Calculated properties

crystal, case, theory, remark, result
amorphous SiO2, "reaction Si-O + H2O → Si-OH + H-O of one molecule with one Si-O bond, at one 1.63 Å bond picked for a low transition state, with the attacked Si bonded to 4 O, and the leaving O to 2 Si at an angle of 117° to the bond, at the transition state", r2SCAN+rVV10, a learned potential made the glass; the attacked bond doesn't fully break, wavenumber of the imaginary mode with the remaining glass immobilised 1036 cm^-1; d(Si–O) between the attacked and leaving atoms 1.87 Å; Si–O_mol distance at the attacked Si 1.76 Å; separation of the migrating hydrogen from the molecule-derived oxygen 1.22 Å; O(leaving)–H(transferred) distance 1.21 Å
non-crystalline SiBCN with 8 atom % H (represented by Si28B24N54C8H10), "reaction Si-N + NH3 → Si-NH2 + H-N of one molecule with one Si-N bond, at one 1.71 Å bond picked for a low transition state, with the attacked Si bonded to 2 N and 1 C, and the leaving N to 3 Si at angles of 112° and 114° to the bond, at the transition state", r2SCAN+rVV10, the glass is a bond-switching model; the attacked bond doesn't fully break, wavenumber of the imaginary mode with the remaining glass immobilised 1414 cm^-1; d(Si–N) between the attacked and leaving atoms 1.86 Å; Si–N_mol distance at the attacked Si 1.81 Å; separation of the migrating hydrogen from the molecule-derived nitrogen 1.39 Å; N(leaving)–H(transferred) distance 1.29 Å
HfSiO4 with an amorphous structure, "reaction Hf-O + NH3 → Hf-NH2 + H-O of one molecule with one Hf-O bond, at one 2.07 Å bond picked as typical, with the attacked Hf bonded to 6 O, and the leaving O to 1 Si and 2 Hf at angles of 100° and 141° to the bond, at the transition state", r2SCAN+rVV10, a learned potential made the glass; the attacked bond doesn't fully break, wavenumber of the imaginary mode with the remaining glass immobilised 424 cm^-1; d(Hf–O) between the attacked and leaving atoms 2.20 Å; Hf–N_mol distance at the attacked Hf 2.14 Å; separation of the migrating hydrogen from the molecule-derived nitrogen 1.64 Å; O(leaving)–H(transferred) distance 1.07 Å
P2O5-SiO2 glass with an atomic ratio Si:P of 8:1 (model composition Si32P4O74), "reaction P=O + H2O → P(OH)-OH of one molecule with one P=O bond, at one 1.45 Å bond picked as typical, with the attacked P bonded to O at 1.45, O at 1.55, O at 1.55 and O at 1.59 Å, and the double bond's O to 1 P, at the transition state", r2SCAN+rVV10, the glass is a bond-switching model, wavenumber of the imaginary mode with the remaining glass immobilised 1004 cm^-1; distance from the attacked P to the double bond's O 1.53 Å; P–O_mol distance at the attacked P 2.06 Å; separation of the migrating hydrogen from the molecule-derived oxygen 1.34 Å; distance from the double bond's O to the transferred H 1.14 Å
Ta2O5 with an amorphous structure, "reaction Ta-O + H2 → Ta-H + H-O of one molecule with one Ta-O bond, at the saddle point, for one site chosen for a low-lying TS (bond length 1.92 Å, attacked Ta neighbors: 5 O, leaving O neighbors: 2 Ta, Ta–O–Ta angle: 132°)", r2SCAN+rVV10, a learned potential made the glass; reducing the cations instead may be far more favourable; the attacked bond doesn't fully break, wavenumber of the imaginary mode with the remaining glass immobilised 932 cm^-1; d(Ta–O) between the attacked and leaving atoms 2.19 Å; r(Ta_attacked–H_mol) for the molecule's attacking atom 1.89 Å; interatomic distance between the reacting molecule's attacking H and the migrating H 1.02 Å; O(leaving)–H(transferred) distance 1.22 Å
Hf2Si2O5N2 with an amorphous structure, "reaction Hf-N + NH3 → Hf-NH2 + H-N of one molecule with one Hf-N bond, one representative 2.33 Å Hf–N bond, first shell of attacked Hf: 6 O + 1 N, of leaving N: 1 Si + 3 Hf at 90°, 101° and 114° from the bond, values at the reaction saddle point", r2SCAN+rVV10, a learned potential made the glass; other bonds change too, wavenumber of the imaginary mode with the remaining glass immobilised 722 cm^-1; d(Hf–N) between the attacked and leaving atoms 3.57 Å; Hf–N_mol distance at the attacked Hf 2.08 Å; separation of the migrating hydrogen from the molecule-derived nitrogen 1.25 Å; N(leaving)–H(transferred) distance 1.30 Å
"OH-containing amorphous SiO2 (OH/Si molar ratio 1/6, cell composition Si36O75H6)", "reaction Si-O + HF → Si-F + H-O of one molecule with one Si-O bond, at one 1.62 Å bond picked for a low product, with the attacked Si bonded to 4 O, and the leaving O to 2 Si at an angle of 138° to the bond, at the transition state", r2SCAN+rVV10, the glass is a bond-switching model, wavenumber of the imaginary mode with the remaining glass immobilised 384 cm^-1; d(Si–O) between the attacked and leaving atoms 1.81 Å; Si–F_mol distance at the attacked Si 2.00 Å; separation of the migrating hydrogen from the molecule-derived fluorine 1.13 Å; O(leaving)–H(transferred) distance 1.23 Å
low-k organosilicate glass (SiCOH) with a 1:3 CH3:Si ratio (Si30C10O55H30 supercell), "reaction Si-O + NH3 → Si-NH2 + H-O of one molecule with one Si-O bond, transition state for attack on a representative 1.61 Å Si–O bond, attacked Si coordinated by 4 O, leaving O by 2 Si at 132° to that bond", r2SCAN+rVV10, the glass is a bond-switching model, wavenumber of the imaginary mode with the remaining glass immobilised 388 cm^-1; d(Si–O) between the attacked and leaving atoms 1.98 Å; Si–N_mol distance at the attacked Si 1.82 Å; separation of the migrating hydrogen from the molecule-derived nitrogen 1.49 Å; O(leaving)–H(transferred) distance 1.06 Å
"silicon (amorphous, hydrogenated, 10 at.% H, cell formula H12Si108)", "reaction Si-H + HF → Si-F + H2 of one molecule with one Si-H bond, at one 1.49 Å bond picked as typical, with the attacked Si bonded to 2 H and 2 Si, and the leaving H to 1 Si, at the transition state", r2SCAN+rVV10, a learned potential made the glass, wavenumber of the imaginary mode with the remaining glass immobilised 843 cm^-1; d(Si–H) between the attacked and leaving atoms 1.67 Å; Si–F_mol distance at the attacked Si 2.11 Å; separation of the migrating hydrogen from the molecule-derived fluorine 1.22 Å; leaving-H to transferred-H distance 0.97 Å
trigonally bonded (sp²) a-BN, "reaction B-N + H2 → B-H + H-N of one molecule with one B-N bond, transition state for attack at the B of one BN3 unit, on a typical 1.45 Å bond whose leaving N is shared by 3 B at 116° and 130° to it", r2SCAN+rVV10, the glass is a bond-switching model; the attacked bond doesn't fully break, wavenumber of the imaginary mode with the remaining glass immobilised 1253 cm^-1; d(B–N) between the attacked and leaving atoms 1.59 Å; r(B_attacked–H_mol) for the molecule's attacking atom 1.32 Å; interatomic distance between the reacting molecule's attacking H and the migrating H 1.02 Å; N(leaving)–H(transferred) distance 1.35 Å
amorphous SiOCN with 11% H (modelled as Si40O40N18C10H14), "reaction Si-C + H2 → Si-H + H-C of one molecule with one Si-C bond, at one 1.83 Å bond picked as typical, with the attacked Si bonded to 1 O, 1 N and 2 C, and the leaving C to 4 Si at angles of 105°, 107° and 117° to the bond, at the transition state", r2SCAN+rVV10, the glass is a bond-switching model; other bonds change too, wavenumber of the imaginary mode with the remaining glass immobilised 387 cm^-1; d(Si–C) between the attacked and leaving atoms 2.14 Å; r(Si_attacked–H_mol) for the molecule's attacking atom 1.57 Å; interatomic distance between the reacting molecule's attacking H and the migrating H 1.32 Å; C(leaving)–H(transferred) distance 1.23 Å
amorphous SiOₓ with x = 1.75 (modelled as Si40O70), "reaction Si-O + H2O → Si-OH + H-O of one molecule with one Si-O bond, at one 1.64 Å bond picked for a low transition state and for a low product, with the attacked Si bonded to 3 O and 1 Si, and the leaving O to 2 Si at an angle of 139° to the bond, at the transition state", r2SCAN+rVV10, the glass is a bond-switching model, wavenumber of the imaginary mode with the remaining glass immobilised 454 cm^-1; d(Si–O) between the attacked and leaving atoms 2.03 Å; Si–O_mol distance at the attacked Si 1.76 Å; separation of the migrating hydrogen from the molecule-derived oxygen 1.08 Å; O(leaving)–H(transferred) distance 1.37 Å
Si4O5N2 with an amorphous structure, "reaction Si-O + HF → Si-F + H-O of one molecule with one Si-O bond, at the top of the barrier, where Si bonded to 3 O and 1 N is attacked and O bonded to 2 Si (bond angle 94°) leaves, for one 1.64 Å bond chosen for a low TS", r2SCAN+rVV10, a learned potential made the glass, wavenumber of the imaginary mode with the remaining glass immobilised 625 cm^-1; d(Si–O) between the attacked and leaving atoms 1.75 Å; Si–F_mol distance at the attacked Si 2.06 Å; separation of the migrating hydrogen from the molecule-derived fluorine 1.18 Å; O(leaving)–H(transferred) distance 1.19 Å
"organosilicate glass (SiCOH) in porous form (methyl:Si = 2:3, cell formula Si27C18O45H54)", "reaction Si-CH3 + NH3 → Si-NH2 + CH4 of one molecule with one Si-CH3 bond, at one 1.84 Å bond picked for a low transition state and for a low product, with the attacked Si bonded to 3 O and 1 C, and the leaving C to 3 H and 1 Si at angles of 111°, 111° and 111° to the bond, at the transition state", r2SCAN+rVV10, the glass is a bond-switching model, wavenumber of the imaginary mode with the remaining glass immobilised 796 cm^-1; d(Si–C) between the attacked and leaving atoms 2.59 Å; Si–N_mol distance at the attacked Si 1.85 Å; separation of the migrating hydrogen from the molecule-derived nitrogen 1.12 Å; C(leaving)–H(transferred) distance 1.62 Å
"BPSG (Si28B6P4O75 model, Si:B:P = 14:3:2)", "reaction P-O + H2 → P-H + H-O of one molecule with one P-O bond, one typical site, bond length 1.56 Å, attacked P bound to 4 O, leaving O bound to 1 P and 1 Si with a bond angle of 147°, in the transition state", r2SCAN+rVV10, the glass is a bond-switching model; the highest of 2 saddles; the H passes by way of another atom; a higher saddle may lie on the way, wavenumber of the imaginary mode with the remaining glass immobilised 1516 cm^-1; d(P–O) between the attacked and leaving atoms 1.60 Å; r(P_attacked–H_mol) for the molecule's attacking atom 1.74 Å; interatomic distance between the reacting molecule's attacking H and the migrating H 1.05 Å; O(leaving)–H(transferred) distance 3.13 Å
hydrogenated amorphous silicon carbonitride (SiCN:H) with 39% H (modelled as Si36N22C28H54), "reaction Si-H + NH3 → Si-NH2 + H2 of one molecule with one Si-H bond, at one 1.47 Å bond picked as typical, with the attacked Si bonded to 1 H and 3 N, and the leaving H to 1 Si, at the transition state", r2SCAN+rVV10, the glass is a bond-switching model, wavenumber of the imaginary mode with the remaining glass immobilised 1324 cm^-1; d(Si–H) between the attacked and leaving atoms 1.88 Å; Si–N_mol distance at the attacked Si 1.89 Å; separation of the migrating hydrogen from the molecule-derived nitrogen 1.34 Å; leaving-H to transferred-H distance 0.99 Å